LiNbTe$_2$ (space group P6$_3$/mmc) / DFT-PBEsol / lowest zone-center optical phonon frequency (negative if imaginary) 36.43 1/cm
YTeSe$_2$O (space group P4/nmm) / MACE-MPA-0 (machine-learned potential) / lowest zone-center optical phonon frequency (negative if imaginary) 36.70 1/cm